First-principles data

InAlSb2 [P3m1], (11-20) slab, 6.7 Å film | HSE06@PBE | ionization energy 5.3 eV
orthorhombic KO4Cl, (001) slab, 10.9 Å film | HSE06@PBE | ionization energy 8.8 eV
wurtzite CdTe [P63mc], (11-20) surface, 9.3 Å film | RPBE+D3 | ionization energy 5.4 eV; vs measured: CdTe (F-43m): ionisation energy 5.7 eV
GaAlO3 [R-3], (11-20) surface, 9.9 Å film | r2SCAN | ionization energy 7.3 eV
In4Ga2TeSe5 [Cm], sheet, 2 layers | PBE+D4 | ionization energy 5.4 eV
reidite (zirconium orthosilicate), (001) slab, 8.0 Å film | PBE | ionization energy 7.4 eV
Zr4N4Cl3Br, neutral Br-on-Cl antisite (site 2 of 2) in a sheet, 36-atom cell | r²SCAN+D3(BJ) (remark: doubtful) | ionization energy 6.8 eV
boron nitride [P-6m2], atomically thin sheet, 4 layers | r²SCAN+rVV10 (remark: doubtful) | ionization energy 6.1 eV
Sn2GeSeTe2 [P3m1], (11-20) slab, 8.5 Å film | LDA | ionization energy 4.9 eV
WZ gallium(III) arsenide, (10-10) slab, 13.9 Å film | PBE0@PBE | ionization energy 5.6 eV; vs measured: GaAs (F-43m): ionisation energy 5.5 eV (photoemission threshold)
In2GaPAs2 [Cm], (010) slab, 6.2 Å film | WC | ionization energy 5.0 eV
germania, film, in (001) orientation,, about 9 Å thick | PBE | ionization energy 8.1 eV